Computed values

compound, space group, functional, absorption cross section per unit volume of a small sphere in water from 400 to 700 nm [μm²/μm³], absorption cross section per unit volume of a small sphere in water from 700 to 1350 nm [μm²/μm³]
La5Se6, C2/m, r2SCAN+rVV10, 9.0, 25